Simulation summary

rhombohedral ZnCd$_3$STe$_3$ (space group R3m), (11$\bar{2}$0) plane strained biaxially by -3% by DFT (PBEsol) => strain energy 13.12 meV per atom, mean in-plane stress (negative in compression) -2.312 GPa
Ag3SO4F (space group P-43m), -3% uniaxial strain along [110], other dimensions held by DFT-LDA => strain energy 3.976 meV per atom, uniaxial normal stress (compression negative) -3.429 GPa
cubic AlYF$_6$ (space group Fm$\bar{3}$m), +3% biaxial strain parallel to (001), zero out-of-plane strain by DFT (PBEsol) => strain energy 21.51 meV per atom, mean in-plane stress (negative in compression) 6.790 GPa
alpha-Sb$_2$Te$_3$, shear strain of +2.4% between the [1$\bar{1}$00] and [11$\bar{2}$0] directions by r²SCAN+D3(BJ) => strain energy 1.698 meV per atom, σ$_{shear}$ 0.693 GPa
Pt6CdAg3 (space group Pm), +1.5% biaxial strain in the (010) plane by HSE12s (remark: doubtful) => strain energy 6.985 meV per atom
rhombohedral Al$_5$PBi$_2$Sb$_2$ (space group R3m), +1.6% biaxial strain parallel to (0001), zero out-of-plane strain by DFT (PBEsol) => strain energy 5.568 meV per atom, mean in-plane stress (negative in compression) 1.901 GPa
stannite ZnCu$_2$SiTe$_4$, under uniaxial strain of +1.5% in the [110] direction by PET-OMAD-S (machine-learned potential) => strain energy 1.165 meV per atom, uniaxial normal stress (compression negative) 0.949 GPa
ZrGeO4 (space group Cmmm), -2.25% biaxial strain in the (010) plane, other dimensions held by TPSS => strain energy 25.99 meV per atom, mean in-plane stress (negative in compression) -16.65 GPa
trigonal Ge$_2$Sn$_4$Se$_5$Te (space group P3m1), (11$\bar{2}$0) plane strained biaxially by -0.5% by DFT (PBEsol) => strain energy 0.357 meV per atom, mean in-plane stress (negative in compression) -0.466 GPa
monoclinic BiLu$_2$AsO$_8$ (space group C2), (001) plane strained biaxially by -1.2% by r²SCAN+rVV10 => strain energy 2.836 meV per atom, mean in-plane stress (negative in compression) -3.250 GPa
zinc-blende CdTe (space group F$\bar{4}$3m), under uniaxial strain of +3% in the [001] direction by r2SCAN meta-GGA => strain energy 2.314 meV per atom, uniaxial normal stress (compression negative) 0.774 GPa
monoclinic Li$_2$SrGeS$_2$Se$_2$ (space group C2), (001) plane strained biaxially by +2% by MS0 => strain energy 4.478 meV per atom, mean in-plane stress (negative in compression) 1.641 GPa
double perovskite Sr2AlTaO6 (space group Fm-3m), +1% biaxial strain in the (110) plane by r2SCAN meta-GGA => strain energy 2.852 meV per atom, mean in-plane stress (negative in compression) 3.804 GPa
tetragonal Bi$_2$O$_2$Se (space group I4/mmm), under uniaxial strain of -0.5% in the [100] direction by AM05 => strain energy 0.196 meV per atom, uniaxial normal stress (compression negative) -0.616 GPa
monoclinic GaIn$_3$Se$_3$S (space group Cm), +1.5% strain along the [001] axis, no transverse cell relaxation by SevenNet-0+D3(BJ) (machine-learned potential) => strain energy 1.369 meV per atom, uniaxial normal stress (compression negative) 1.047 GPa
tetradymite (Bi$_2$Te$_2$S) (space group R$\bar{3}$m), under uniaxial strain of -3% in the [11$\bar{2}$0] direction by DFT-LDA => strain energy 5.365 meV per atom, uniaxial normal stress (compression negative) -1.937 GPa
monoclinic Ga$_3$Al$_3$InP$_4$Sb$_3$ (space group Cm), (001) plane strained biaxially by +3% by r2SCAN meta-GGA => strain energy 16.72 meV per atom, mean in-plane stress (negative in compression) 3.521 GPa
AuAlS2 (space group C2/c), -0.75% biaxial strain in the (001) plane by r2SCAN meta-GGA => strain energy 0.858 meV per atom, mean in-plane stress (negative in compression) -0.966 GPa
hexagonal Hf$_2$GeN (space group P6$_3$/mmc), (0001) plane strained biaxially by -1.2% by SevenNet-l3i5 (machine-learned potential) => strain energy 3.098 meV per atom, mean in-plane stress (negative in compression) -2.775 GPa
rhombohedral ZnCd$_2$BeTe$_4$ (space group R3m), (0001) plane strained biaxially by +3% by DFT (PBEsol) => strain energy 12.78 meV per atom, mean in-plane stress (negative in compression) 2.241 GPa
cubic Cu$_3$N, (110) plane strained biaxially by +0.8% by MS-B86bl => strain energy 0.530 meV per atom, mean in-plane stress (negative in compression) 1.273 GPa
rhombohedral Ag$_6$SrF$_8$ (space group R$\bar{3}$), under uniaxial strain of -1.5% in the [1$\bar{1}$00] direction by DFT (PBEsol) => strain energy 0.149 meV per atom, uniaxial normal stress (compression negative) -0.211 GPa
orthorhombic GeSi$_5$ (space group Imm2), under uniaxial strain of -1.5% in the [010] direction by Tersoff (force field) => strain energy 2.029 meV per atom, uniaxial normal stress (compression negative) -2.098 GPa
anatase TiO$_2$, under uniaxial strain of +0.75% in the [100] direction by DFT (PBEsol) => strain energy 0.443 meV per atom, uniaxial normal stress (compression negative) 1.754 GPa